* L21 TiCo₂Al, Nb substituting for Al, Nb doping level: 12.5%: SOGGA density of states within about 0.4 eV of the Fermi level 0.656 states/eV per atom, spin polarisation near the Fermi level 30.21 %, net spin moment of the cell 9.591 μB, largest spin moment on one atom 0.678 μB
* Mg₃La₄ in Cmmm, orthorhombic, neutral vacant Mg site (site 2 of 2), 28-site supercell: PBEsol density of states within about 0.4 eV of the Fermi level 1.388 states/eV per atom
* Pd₃AuTe₈ in C2/m, monoclinic, neutral vacant Te site (site 3 of 3), 36-site supercell: r2SCAN+rVV10 density of states within about 0.4 eV of the Fermi level 0.480 states/eV per atom
* CaLa₂CoBi in P4/mmm, tetragonal, neutral Bi self-interstitial, 30-site supercell: HSE12 density of states within about 0.4 eV of the Fermi level 0.455 states/eV per atom
* Au₃In₄Sn₂ in P3m1, trigonal: PBEsol density of states within about 0.4 eV of the Fermi level 0.344 states/eV per atom
* VRuTe₃ in R3̄, rhombohedral: HISS density of states within about 0.4 eV of the Fermi level 0.447 states/eV per atom, spin polarisation near the Fermi level 7.35 %, largest spin moment on one atom 2.720 μB
* YSc₄Hf in Amm2, orthorhombic: N12 density of states within about 0.4 eV of the Fermi level 1.587 states/eV per atom
* Pd2Si in P-62m, Al substituting for Pd (11-fold site), 2.78% Al: HISS density of states within about 0.4 eV of the Fermi level 0.107 states/eV per atom
* Ag₁₁AuSn₄ in Pm, monoclinic, far configuration: rev-vdW-DF2 (remark: doubtful) density of states within about 0.4 eV of the Fermi level 0.291 states/eV per atom
* NiBiSe in P2₁3, cubic: PBEsol density of states within about 0.4 eV of the Fermi level 0.495 states/eV per atom
* tr6-CaSi₂: PBEsol density of states within about 0.4 eV of the Fermi level 0.196 states/eV per atom
* 3R-TaSe2 in R3m, Bi substituting for Ta, 11.1% Bi: optB88-vdW density of states within about 0.4 eV of the Fermi level 0.550 states/eV per atom
* MoAl₅ in C2/c, monoclinic, Y substituting for Mo, substituted fraction x = 1/6: r2SCAN+D3(BJ) density of states within about 0.4 eV of the Fermi level 0.246 states/eV per atom
* Sr₂Ir₂InSi in P4mm, tetragonal, neutral antisite Ir on the In sublattice, 24-site supercell: rMGGAC (remark: doubtful: the average over energy may be far from the value at the Fermi level itself, and can even change the other way) density of states within about 0.4 eV of the Fermi level 0.402 states/eV per atom
* LaRhNiAl2 in Cmme, Ir substituting for Rh, 1 in 6: r2SCAN density of states within about 0.4 eV of the Fermi level 0.599 states/eV per atom
* Ta₂NbMoB₄ in Amm2, orthorhombic, neutral vacant B site (site 1 of 3), 24-site supercell: PBEsol density of states within about 0.4 eV of the Fermi level 0.278 states/eV per atom
* Sc2AuAl3 in P63/mmc: BEEF-vdW density of states within about 0.4 eV of the Fermi level 0.786 states/eV per atom
* ScTiAg₄ in P4/mmm, tetragonal, Pd substituting for Ag (next to 5 Ag, 4 Sc and 1 Ti), substituted fraction x = 1/16: PBEsol density of states within about 0.4 eV of the Fermi level 0.520 states/eV per atom, spin polarisation near the Fermi level 12.83 %, net spin moment of the cell 2.293 μB, largest spin moment on one atom 0.501 μB
* VFeF₆ in R3̄, rhombohedral, Ni substituting for Fe, substituted fraction x = 1/4: PBEsol density of states within about 0.4 eV of the Fermi level 0.545 states/eV per atom, spin polarisation near the Fermi level -99.98 %, net spin moment of the cell 10 μB, largest spin moment on one atom 3.766 μB
* YPtSi in Pnma, orthorhombic, Hf substituting for Y, substituted fraction x = 1/8: r2SCAN+SOC density of states within about 0.4 eV of the Fermi level 0.354 states/eV per atom
* Ta₅NbRu₆ in C2/m, monoclinic: AM05 density of states within about 0.4 eV of the Fermi level 0.684 states/eV per atom
* η-carbide-type Ti₄Ni₂O, Hf substituting for Ti (16-fold site), substituted fraction x = 1/16: PBEsol density of states within about 0.4 eV of the Fermi level 1.079 states/eV per atom
* Pt₃Cu₈ in C2/m, monoclinic, Fe substituting for Pt (next to 11 Cu and 1 Pt), substituted fraction x = 1/9: r2SCAN density of states within about 0.4 eV of the Fermi level 0.366 states/eV per atom, spin polarisation near the Fermi level -15.49 %, net spin moment of the cell 3.341 μB, largest spin moment on one atom 3.182 μB
* Co₂ZrSi₂ in I4/mmm, tetragonal, Zn substituting for Co, substituted fraction x = 1/10: r2SCAN density of states within about 0.4 eV of the Fermi level 0.532 states/eV per atom
* TiNiAl₂ in P4/mmm, tetragonal, neutral vacant Al site, 32-site supercell: r2SCAN density of states within about 0.4 eV of the Fermi level 0.610 states/eV per atom
* Pd₄Cu in Fmmm, orthorhombic: HSE06 density of states within about 0.4 eV of the Fermi level 0.806 states/eV per atom
* VIr in C2/m: SG4 density of states within about 0.4 eV of the Fermi level 1.092 states/eV per atom
* Zr₂Ti₃CrN₆ in Amm2, orthorhombic, neutral vacant N site (site 3 of 6), 24-site supercell: HSE06 density of states within about 0.4 eV of the Fermi level 0.269 states/eV per atom, spin polarisation near the Fermi level -1.97 %, net spin moment of the cell 5.922 μB, largest spin moment on one atom 2.757 μB
* Sc₃CuZn₃Si₂ in P31m, trigonal, Sn substituting for Si, substituted fraction x = 1/6: MS-PBEl density of states within about 0.4 eV of the Fermi level 0.306 states/eV per atom
* Ti₃RuCoCu in P4mm, tetragonal, vanadium substituting for Ti (next to 4 Co, 4 Ru and 6 Ti), substituted fraction x = 1/12: PBEsol density of states within about 0.4 eV of the Fermi level 1.005 states/eV per atom, spin polarisation near the Fermi level 2.94 %, net spin moment of the cell 1.212 μB, largest spin moment on one atom 0.303 μB
* Pt₅Cu in P4/mmm, tetragonal, neutral C in an interstitial position, 24-site supercell: HSE06 density of states within about 0.4 eV of the Fermi level 0.828 states/eV per atom
* Sc₄GeAs₂Se in P2/m, monoclinic, Ti substituting for Sc (next to 3 As, 1 Ge and 2 Se), Ti doping level: 25%: r2SCAN density of states within about 0.4 eV of the Fermi level 0.354 states/eV per atom